MS0 gives CaGeSeO6 (P312) (remark: doubtful: it includes the strain energy of another functional's geometry) an energy of formation of -1.76 eV per atom.
PET-MAD-S 1.6 (machine-learned potential) predicts that In4AlP2Sb3 (C2) has a volume of 29.6 Å³ per atom.